First-principles data

According to r2SCAN meta-GGA, Au2RuMoO6 (space group P3) has a formation enthalpy of -1.15 eV atom⁻¹.
At the r2SCAN meta-GGA level, BaLa4Si3O13 (space group P63) shows a net magnetic moment μ of 0.00 μB per atom.
At the r2SCAN+U level, La4NiMn3O12 (space group P-1) shows a net magnetic moment μ of 0.65 μB per atom.
According to r2SCAN+U, a Mn₂FeOsO₆(101̄7) slab (space group R3) (remark: may be polar) has a specific surface energy of 1.14 J/m2.
According to r2SCAN meta-GGA, Li₂Hf₂IrPtAlSn (space group R3m) has a volume per atom of 16.1 Å^3/atom.
According to r2SCAN+U, VBrF2 (space group I41/amd) has a calculated density of 3.46 g/cm³ and a formation energy with respect to competing phases of 5 meV atom⁻¹.
At the r2SCAN+rVV10 level, NiGaSbS₄ (space group Pmc2₁) shows a volume per atom of 22.2 Å^3/atom.
At the AFQMC on cohesion (against r2SCAN) level, Au₃AlO₄ (space group Cmmm) shows a change in cohesive energy on going from DFT to auxiliary-field QMC of -0.06 eV atom⁻¹.
At the r2SCAN+rVV10 level, Pd₂S (space group I4̄3d) shows a calculated density of 8.46 g/cm³, a formation energy with respect to competing phases of 52 meV atom⁻¹, a cohesive energy of 4.28 eV atom⁻¹ and a N(E_F) of 0.32 per eV per atom.
At the r2SCAN+rVV10 level, a SrHfS₄(001) slab (space group P2₁) shows a specific surface energy of 0.64 J/m2.
According to HSE06 hybrid DFT, NaSbBrF₃ (space group R32) has a calculated E_g (direct) of 4.94 eV.
At the r2SCAN meta-GGA level, an orthorhombic SrTcO₃(001) slab shows a specific surface energy of 1.57 J/m2.
At the r2SCAN meta-GGA level, Ga₃AlO₃ (space group C2/m) shows a formation enthalpy of -1.88 eV atom⁻¹.
According to PET-MAD, harmonic, on a structure that the potential relaxed and DFT didn't, NbAsO₃ (space group P2₁) has a wavenumber of the lowest-lying q = 0 optical phonon computed with an ML potential (negative for an unstable mode) of 7 1/cm, a highest Γ-point phonon frequency without LO-TO splitting (machine-learning potential) of 887 1/cm, a lowest cell-doubling zone-boundary phonon frequency (MLIP, imaginary modes shown as negative) of -18 1/cm, a frequency of the most unstable phonon mode with a machine-learned interatomic potential (negative, or 0 if all modes are stable) of -18 1/cm and a highest phonon wavenumber calculated with a machine-learning force field of 912 1/cm.
According to r2SCAN meta-GGA, the (211) surface of ScAsS (space group Pnma) has a specific surface energy of 0.64 J/m2.
At the r2SCAN meta-GGA level, BaN₄ (space group Fmmm) shows a volume per atom of 18.1 Å^3/atom.